Computed values

YPd5Al2 in I4/mmm, (100) surface, 8.2 Å film / BEEF-vdW / work function φ 4.41 eV
(100)-oriented V$_4$Rh$_5$ surface in I4/mmm, No. 139, 8.0 Å thick film / PBEsol / electronic DOS in a window of about ±0.2 eV centered on the Fermi energy 1.261 states/eV per atom
SrRuIrSi$_2$ in I$\bar{4}$m2, No. 119, substitutional silver impurity at the ruthenium site, on 1 of 5 sublattice sites / PBEsol / energy of substitution 1.39 eV
wolframite indium niobate, substitutional platinum impurity at the indium site, on 1 of 8 sublattice sites / PBEsol (remark: doubtful) / calculated maximum gap around the Fermi energy 1.398 eV
Sc$_4$RhPd$_2$Ga in R$\bar{3}$m, No. 166, substitutional indium impurity at the gallium site, on 1 of 4 sublattice sites / HSE06 / electronic DOS in a window of about ±0.4 eV centered on the Fermi energy 0.428 states/eV per atom
MnPd$_3$Al$_4$ in P4/mmm, No. 123, substitutional rhenium impurity at the manganese site, on 1 of 4 sublattice sites / BEEF-vdW (remark: doubtful: it includes the strain energy of another functional's geometry) / energy of substitution 0.08 eV
(11$\bar{2}$0)-oriented RbGaSbH surface in P3m1, No. 156, 10.9 Å thick film / HISS / electron affinity χ 2.34 eV
ordered Hf$_{0.875}$Ti$_{0.125}$C in P4/mmm, No. 123 / rev-vdW-DF2+U / electronic DOS in a window of about ±0.4 eV centered on the Fermi energy 0.144 states/eV per atom